DFT results

Q: What does r2SCAN-L give for cubic MgLa3Fe intermetallic (#221)?
A: The calculated band gap is 0.00 eV.

Task: estimate the HSE06 result for tetragonal LaYO2Te (#107) (-2.4% biaxial strain in the (001) plane).
Answer: calculated band gap 2.24 eV

Task: estimate the rev-vdW-DF2 result for trigonal WHfS2Te2 (#164) (-1.5% biaxial strain in the (0001) plane, other dimensions held).
Answer: calculated band gap 0.00 eV

Q: What does r2SCAN+rVV10 give for trigonal InGeTe3 (#162) (+1% biaxial strain in the (0001) plane, other dimensions held)?
A: The calculated band gap is 0.68 eV.

Q: What does r²SCAN give for orthorhombic BaMg6Cu2Au2 intermetallic (#38)?
A: The calculated band gap is 0.00 eV.

Task: estimate the SCAN+rVV10 result for VCrB2 (Amm2) (+1.5% biaxial strain in the (001) plane).
Answer: calculated band gap 0.00 eV

Q: What does HSE12 give for trigonal Ti3S4SeTe (#156) (on the lattice of Hf3S4SeTe)?
A: The calculated band gap is 0.00 eV.

Task: estimate the DSH result for orthorhombic SiCl2F3I (#64) (at 1 GPa).
Answer: calculated band gap 5.24 eV

Task: estimate the WC result for orthorhombic Pb2SO (#51) (on the lattice of Ba2SO).
Answer: calculated band gap 0.00 eV

Q: What does PBEsol give for tetragonal BaAl2ZrO6 (barium aluminum zirconium oxide) (#123) (at 10 GPa)?
A: The calculated band gap is 1.75 eV.

Task: estimate the rVV10 result for monoclinic C7H3IN4 (#4) (at 3 GPa).
Answer: calculated band gap 2.05 eV

Task: estimate the optB88-vdW result for Ti2IrPtCu2Al2 (P-4m2).
Answer: calculated band gap 0.00 eV

Task: estimate the LDA result for hexagonal MnCoGe (manganese cobalt germanide) (#189).
Answer: calculated band gap 0.00 eV

Task: estimate the HSE06 result for TiMoS2Te2 (P-6m2) (+2.25% biaxial strain in the (0001) plane).
Answer: calculated band gap 0.00 eV

Q: What does r2SCAN+rVV10 give for monoclinic In3Al2Sb3As2 (#8)?
A: The calculated band gap is 0.51 eV.

Q: What does HSE06+D3 give for C7H8N4Te (P21)?
A: The calculated band gap is 2.43 eV.